DFT results

compound, symmetry, system, functional, result
Zr₂Pd₉Ga, P4/mmm, -, r²SCAN, N(E) within ~0.4 eV of E_F 0.301 states/eV per atom
Ti₅Ge₃, P6₃/mcm, "Nb dopant on a Ti site (Nb(Ti)) (8-fold site), 1 in 20", HSEsol, N(E) within ~0.4 eV of E_F 0.419 states/eV per atom
Ti2InN, P63/mmc, -, TM, N(E) within ~0.4 eV of E_F 0.526 states/eV per atom
Sc3Ir2NiSn3, P31m, "neutral Sn-on-Ir antisite, 27-atom cell", GGA-PBEsol, N(E) within ~0.4 eV of E_F 0.370 states/eV per atom
FePt₂Ni, P4/mmm, "Co dopant on a Ni site (Co(Ni)), 1 in 8", r²SCAN, N(E) within ~0.4 eV of E_F 0.602 states/eV per atom; spin polarisation in the vicinity of the Fermi level -54.38 %; total magnetic moment per cell 42.05 μ_B; largest atomic spin magnetic moment 3.490 μ_B
Ti₃Nb₃Rh₄Cu₄Al₂, Fmm2, -, r²SCAN, "N(E) within ~0.4 eV of E_F 0.722 states/eV per atom; E_mix (ref. Ti₃Rh₂Cu₂Al and Nb₃Rh₂Cu₂Al, both Pmm2) -2.881 meV/atom"
CuSbSe, P213, "Sn substituting for Sb, 1 in 8", TM, N(E) within ~0.4 eV of E_F 0.422 states/eV per atom
Y₈GeAs₄S₃, R-3m, "neutral B in an interstitial position (Bᵢ), 32-atom cell", HSE, N(E) within ~0.4 eV of E_F 0.200 states/eV per atom
Zr6AlCrO2, Amm2, -, DFT-LDA, N(E) within ~0.4 eV of E_F 0.760 states/eV per atom
PtTe, R-3m, "Ca dopant on a Pt site (Ca(Pt)), 12.5% Ca", LDA (VWN), N(E) within ~0.4 eV of E_F 0.524 states/eV per atom
SrMg2PtIn, I4mm, "neutral Sr vacancy, 25-atom cell", GGA-PBEsol, N(E) within ~0.4 eV of E_F 0.468 states/eV per atom
Y₅NiPb₃, P6₃/mcm, "Co dopant on a Ni site (Co(Ni)), 1 in 4", GGA-PBEsol, N(E) within ~0.4 eV of E_F 0.736 states/eV per atom
FrCoF₃, P6₃/mmc, "neutral vacant Co site (Va(Co)), 30-atom cell", GGA-PBEsol, N(E) within ~0.4 eV of E_F 0.564 states/eV per atom; spin polarisation in the vicinity of the Fermi level -99.91 %; total magnetic moment per cell 17 μ_B; largest atomic spin magnetic moment 2.854 μ_B
Sr₃Pt, P312, "Ag dopant on a Pt site (Ag(Pt)), 1 in 6", optB88-vdW, N(E) within ~0.4 eV of E_F 0.512 states/eV per atom
Zr₂IrPt₃Si₄, P-4m2, "neutral antisite Pt on the Ir sublattice (Pt(Ir)), 40-atom cell", GGA-PBEsol, N(E) within ~0.4 eV of E_F 0.288 states/eV per atom
RbPd₂F₅, Imma, -, r2SCAN+SOC, N(E) within ~0.4 eV of E_F 0.519 states/eV per atom